* Cs₂CdS₂O₆ (R3̄m): BLYP minimum optical phonon frequency ω_min at the Γ point (imaginary modes negative) 73.93 1/cm